Calculated properties

NaBi2TaO6 (R3), neutral Ta-on-Na antisite, 40-atom cell | GGA-PBEsol | M_tot per cell: 1.989 μ_B | largest on-site spin moment: 0.601 μ_B
Na2Ti3O7-type lithium trititanate, Nb-on-Ti substitution (site 3 of 3), 1 in 12 | DD-r²SCANH (remark: doubtful) | M_tot per cell: 0.000 μ_B | largest on-site spin moment: 0.189 μ_B
Ba2In2O5 (barium indium oxide) (C2/m), Pb-on-In substitution, 1 in 8 | DFT-LDA (remark: doubtful: the moment doesn't fit the electron count, so bands are partly filled on this k-mesh) | M_tot per cell: 0.853 μ_B | largest on-site spin moment: 0.159 μ_B
chalcopyrite silver indium disulfide, Zr-on-In substitution, 12.5% Zr | GGA-PBEsol (remark: doubtful) | M_tot per cell: 0.186 μ_B | largest on-site spin moment: 0.067 μ_B
BeZnTe2 (P-4m2), neutral Be monovacancy, 32-atom cell | r²SCAN+D3(BJ) (remark: doubtful: the moment doesn't fit the electron count, so bands are partly filled on this k-mesh) | M_tot per cell: 0.889 μ_B | largest on-site spin moment: 0.072 μ_B
KCr3O8 (P-1), neutral O vacancy (site 1 of 3), 36-atom cell | PBEsol+U | M_tot per cell: 11 μ_B | largest on-site spin moment: 2.797 μ_B
chalcopyrite magnesium silicon diphosphide, Nb-on-Si substitution, 1 in 10 | r²SCAN | M_tot per cell: 0.998 μ_B | largest on-site spin moment: 0.650 μ_B
MgCN2 (magnesium carbodiimide) (I-42d), B-on-C substitution, 1 in 8 | r²SCAN+rVV10 | M_tot per cell: 1 μ_B | largest on-site spin moment: 0.257 μ_B
Ca2VO3 (Immm), neutral Ca monovacancy, 36-atom cell | r²SCAN | M_tot per cell: 2 μ_B | largest on-site spin moment: 2.364 μ_B
CoAl11 (P-3m1), neutral Al-on-Co antisite, 48-atom cell | HSE12s (remark: doubtful) | M_tot per cell: 4.136 μ_B
FrLiWO4 (I-4), Ni substituting for Li, 1 in 4 | GGA-PBEsol (remark: doubtful: the cell isn't fully relaxed) | M_tot per cell: 1 μ_B | largest on-site spin moment: 0.884 μ_B
Mg3CrN4 (Pmn21), Si-on-N substitution (site 1 of 3), 6.25% Si | r²SCAN | M_tot per cell: 1 μ_B | largest on-site spin moment: 0.903 μ_B
scheelite-type scandium orthovanadate (I41/a), Ni-on-vanadium substitution, 1 in 4 | r²SCAN | M_tot per cell: 3 μ_B | largest on-site spin moment: 1.432 μ_B
Sr4PSbI2 (P2/m), Sn-on-Sb substitution, 1 in 4 | r²SCAN | M_tot per cell: 1 μ_B | largest on-site spin moment: 0.400 μ_B
FeCo5Ge3 (P63/mcm), neutral Ge-on-Co antisite (14-fold site), 36-atom cell | r²SCAN (remark: doubtful) | M_tot per cell: 31.77 μ_B
BaGdAuSe3 (Cmcm), neutral Se monovacancy (next to 2 Au, 2 Ba and 2 Gd), 36-atom cell | r²SCAN | M_tot per cell: 42 μ_B | largest on-site spin moment: 7.021 μ_B
Sc2ZnVO6 (P1), neutral O monovacancy (site 5 of 6), 30-atom cell | r²SCAN+D3(BJ) | M_tot per cell: 5 μ_B | largest on-site spin moment: 1.506 μ_B
Hg5SSeTe3 (Cm), Bi-on-Te substitution (site 3 of 3), 1 in 9 | B3LYP (remark: doubtful) | M_tot per cell: 0.500 μ_B | largest on-site spin moment: 0.068 μ_B
Pd3ZnO6 (Cmmm), Cu-on-Zn substitution, 1 in 4 | r²SCAN | M_tot per cell: 1 μ_B | largest on-site spin moment: 0.631 μ_B
hexagonal diamond elemental silicon, substitutional W impurity, 1 in 36 | DFT-LDA | M_tot per cell: 2 μ_B | largest on-site spin moment: 1.269 μ_B
MoTe2 (molybdenum(IV) telluride), Al-on-Mo substitution in a sheet, 25% Al | MS0 (remark: doubtful: the moment doesn't fit the electron count, so bands are partly filled on this k-mesh) | M_tot per cell: 2 μ_B | largest on-site spin moment: 0.480 μ_B
Na2Ga2GeSe6 (Fdd2), Al substituting for Ge, 1 in 4 | GGA-PBEsol (remark: doubtful: the moment doesn't fit the electron count, so bands are partly filled on this k-mesh) | M_tot per cell: 0.672 μ_B | largest on-site spin moment: 0.083 μ_B
Rb2VCl4Br2 (I4/mmm), Cs-on-Rb substitution, 1 in 8 | HSE03 | M_tot per cell: 4 μ_B | largest on-site spin moment: 1.007 μ_B
K2FeO6I (Fm-3m), neutral interstitial He atom, 40-atom cell | GGA-PBEsol (remark: not the ground state; doubtful: the moment doesn't fit the electron count, so bands are partly filled on this k-mesh) | M_tot per cell: 19.78 μ_B | largest on-site spin moment: 3.782 μ_B
NaScAs2O7 (C2), Sn substituting for As, 10% Sn | r²SCAN | M_tot per cell: 1 μ_B | largest on-site spin moment: 0.743 μ_B
hexagonal LaH3O3 (P63/m), neutral H monovacancy, 28-atom cell | mBEEF | M_tot per cell: 1 μ_B | largest on-site spin moment: 0.737 μ_B
Mo3VTe8 (P-6m2), Se-on-Te substitution (site 3 of 4), 1 in 24 | rVV10 | M_tot per cell: 2.907 μ_B | largest on-site spin moment: 1.014 μ_B
La2YScO6 (R3), Ti-on-La substitution (site 2 of 2), 1 in 6 | r²SCAN | M_tot per cell: 1 μ_B | largest on-site spin moment: 0.789 μ_B
TlBi2Cl7 (P-1), neutral Cl monovacancy (site 2 of 7), 40-atom cell | GGA-PBEsol | M_tot per cell: 1 μ_B | largest on-site spin moment: 0.352 μ_B
scandium orthoaluminate perovskite, Pb-on-Sc substitution, 1 in 8 | DFT-LDA | M_tot per cell: 0.963 μ_B | largest on-site spin moment: 0.264 μ_B
BaBi2F12 (P-1), neutral F vacancy (site 5 of 6), 30-atom cell | GGA-PBEsol | M_tot per cell: 1 μ_B | largest on-site spin moment: 0.361 μ_B
Ruddlesden-Popper K3Ni2F7, Cs-on-K substitution (9-fold site), 1 in 6 | r²SCAN+rVV10 (remark: not the ground state) | M_tot per cell: 8 μ_B | largest on-site spin moment: 1.776 μ_B